First-principles data

* non-crystalline SiO₂ with 4.1 surface OH groups per square nanometer, MoO2Cl2 adsorbed on a full inhibitor layer of butylphosphonic acid (bound by BuPO3H2 + OH* → PC4H10O3* + H2O; 3.4 per nm²), less one molecule per cell,, 1.45 nm² supercell, gas pressure 10 Pa: transition-state theory on ωB97M-V//r2SCAN+rVV10 (remark: not checked against measurements; one patch of a glass that a learned potential made; the slab has a lower form; with estimated vibrations) base-10 logarithm of the equilibrium fractional coverage of the intact adsorbate at 400 °C, without reactions -4.8
* clean Ru(0001), tetrakis(dimethylamido)titanium adsorbed on a full inhibitor layer of acetic acid (bound by AcOH → C2H3O2* + ½ H2; 7.6 per nm²), 1.57 nm² supercell, gas pressure 10 Pa: transition-state theory on r2SCAN+rVV10 (remark: not checked against measurements; with estimated vibrations) base-10 logarithm of the equilibrium fractional coverage of the intact adsorbate at 250 °C, without reactions -10.4
* amorphous Si3N4 with 4.3 NH2 and 4.3 NH per nm², carrying the product of N-H* + Ru(C6H6)(chd) → N-Ru(C6H6)(chd·H)*, H2 adsorbed, 1.16 nm² supercell, gas pressure 10 Pa: transition-state theory on r2SCAN+rVV10 (remark: not checked against measurements; one patch of a glass that a learned potential made; the precursor's own reaction is doubtful; the slab has a lower form) base-10 logarithm of the equilibrium fractional coverage of the intact adsorbate at 250 °C, without reactions -7.5
* clean Cu(111), bis(cyclopentadienyl)ruthenium adsorbed on a full inhibitor layer of butylphosphonic acid (bound by BuPO3H2 → PC4H10O3* + ½ H2; 5.4 per nm²), 1.48 nm² supercell, gas pressure 10 Pa: transition-state theory on rev-vdW-DF2//r2SCAN+rVV10 (remark: not checked against measurements; with estimated vibrations) base-10 logarithm of the equilibrium fractional coverage of the intact adsorbate at 250 °C, without reactions -9.4
* pristine TiN(100), (2,4-dimethylpentadienyl)(ethylcyclopentadienyl)ruthenium adsorbed on a full inhibitor layer of 3-hexyne (bound by hexyne → C6H9* + ½ H2; 2.8 per nm²), 1.78 nm² supercell, gas pressure 10 Pa: transition-state theory on r2SCAN+rVV10 (remark: not checked against measurements; with estimated vibrations) base-10 logarithm of the equilibrium fractional coverage of the intact adsorbate at 250 °C, without reactions -7.6
* bare W(110), Hf(NO3)4 adsorbed on a full inhibitor layer of acetylacetone (enol) (bound by Hacac → C5H7O2* + ½ H2; 2.7 per nm²), 1.48 nm² cell, gas at 10 Pa: transition-state theory on optB88-vdW//r2SCAN+rVV10 (remark: not checked against measurements; with estimated vibrations) base-10 logarithm of the equilibrium fractional coverage of the intact adsorbate at 250 °C, without reactions -5.0
* non-crystalline HfO₂ with 6.7 surface OH groups per square nanometer, (cyclopentadienyl)tris(dimethylamido)hafnium adsorbed on a full inhibitor layer of CF3COOH (bound by CF3COOH + OH* → C2O2F3* + H2O; 4.2 per nm²), 1.19 nm² supercell, gas pressure 10 Pa: transition-state theory on HSE06-D3(BJ)//r2SCAN+rVV10 (remark: not checked against measurements; one patch of a glass that a learned potential made; with estimated vibrations) base-10 logarithm of the equilibrium fractional coverage of the intact adsorbate at 250 °C, without reactions -10.3
* hydroxylated monoclinic ZrO2(-111), with 4.5 bridging OH per nm², tetrakis(dimethylamido)zirconium adsorbed on a full inhibitor layer of (dimethylamino)trimethylsilane (bound by SiMe3(NMe2) + H* → SiC3H9* + C2H7N; 3.0 per nm²), less one molecule per cell,, 1.33 nm² cell, gas at 10 Pa: transition-state theory on HSE06-D3(BJ)//r2SCAN+rVV10 (remark: not checked against measurements; with estimated vibrations) base-10 logarithm of the equilibrium fractional coverage of the intact adsorbate at 250 °C, without reactions -7.0
* H/Si(100)-(2×1) at one H per dimer atom, bis(2,4-dimethylpentadienyl)ruthenium adsorbed, 1.18 nm² supercell, gas pressure 10 Pa: transition-state theory on HSE06-D3(BJ)//r2SCAN+rVV10 (remark: not checked against measurements; crowded by its periodic images) base-10 logarithm of the equilibrium fractional coverage of the intact adsorbate at 250 °C, without reactions -7.3
* OH-terminated a-MoO₃ (4.1 OH/nm²) as a model for molybdenum native oxide, (cyclopentadienyl)trimethoxohafnium adsorbed, 1.46 nm² supercell, gas pressure 10 Pa: transition-state theory on rev-vdW-DF2//r2SCAN+rVV10 (remark: not checked against measurements; includes a rearrangement of the surface; one patch of a glass that a learned potential made) base-10 logarithm of the equilibrium fractional coverage of the intact adsorbate at 250 °C, without reactions -2.9
* non-crystalline TiO₂ with 4.1 surface OH groups per square nanometer, methoxo(methyl)bis(methylcyclopentadienyl)hafnium adsorbed, 1.46 nm² supercell, gas pressure 10 Pa: transition-state theory on r2SCAN+rVV10 (remark: not checked against measurements; one patch of a glass that a learned potential made) base-10 logarithm of the equilibrium fractional coverage of the intact adsorbate at 250 °C, without reactions -3.5
* clean Mo(110), MoO2Cl2 adsorbed on a full inhibitor layer of acetylacetone (enol) (bound by Hacac → C5H7O2* + ½ H2; 3.3 per nm²), less one molecule per cell,, 1.54 nm² supercell, gas pressure 10 Pa: transition-state theory on rev-vdW-DF2//r2SCAN+rVV10 (remark: not checked against measurements; its electronic state is in doubt; with estimated vibrations) base-10 logarithm of the equilibrium fractional coverage of the intact adsorbate at 400 °C, without reactions 0.0
* non-crystalline Al₂O₃ with 7.2 surface OH groups per square nanometer, tricarbonyl(trimethylenemethane)ruthenium adsorbed, 1.11 nm² supercell, gas pressure 10 Pa: transition-state theory on optB88-vdW//r2SCAN+rVV10 (remark: not checked against measurements; one patch of a glass that a learned potential made; the slab has a lower form) base-10 logarithm of the equilibrium fractional coverage of the intact adsorbate at 250 °C, without reactions -5.6
* Cu₂O(100) with a bridging OH density of 5.6 nm⁻², as a model of the native oxide on Cu, 3-hexyne adsorbed, 1.43 nm² supercell, gas pressure 10 Pa: transition-state theory on r2SCAN+rVV10 (remark: not checked against measurements) base-10 logarithm of the equilibrium fractional coverage of the intact adsorbate at 250 °C, without reactions -5.7